DFT results

Crystal & Space group & Case & Method & Remark & Result \\
\hline
AgAu$_{2}$N & P4/mmm, tetragonal & biaxially strained by -1% in the (001) plane & HSE06+D3(BJ) & doubtful: it includes the strain energy of another functional's geometry & elastic strain energy 3.208 meV/atom \\
Li2Al2SiGe3O12 & P1 & +0.8% uniaxial strain along [100] & rigid-ion Morse (force field) & - & elastic strain energy 0.306 meV/atom; applied uniaxial stress (σ > 0 for tension) 1.162 GPa \\